SOGGA predicts that rhombohedral InSnSb [R3m, No. 160] has an E_f of 0.0 eV/atom.
r2SCAN+D3(BJ) predicts that rhombohedral Sn3Se5Te [R3, No. 146] has an E_f of -0.4 eV/atom.
r2SCAN-L predicts that tetragonal IrCoSi [P4/nmm, No. 129] has an E_f of -0.3 eV/atom.
r2SCAN+D3(BJ) gives monoclinic C12H8AuN5O3 [C2, No. 5] (remark: doubtful: it includes the strain energy of another functional's geometry) an E_f of 0.0 eV/atom.
PET-OMat-S (machine-learned potential) predicts that cubic PtS (platinum(II) sulfide) [Fm-3m, No. 225] has an E_f of 0.1 eV/atom. Experiment gives PtS (cooperite (B17), P42/mmc) a formation enthalpy of -83.1 kJ/mol (298 K).
LDA predicts that tetragonal HfAg5 [P4/mmm, No. 123] has an E_f of 0.0 eV/atom.
MS0 gives trigonal VTiMoS6 [P3m1, No. 156] (remark: doubtful: it includes the strain energy of another functional's geometry) an E_f of -1.0 eV/atom.
LDA gives HfVS3Te [P3m1] (remark: doubtful: it includes the strain energy of another functional's geometry) an E_f of -1.1 eV/atom.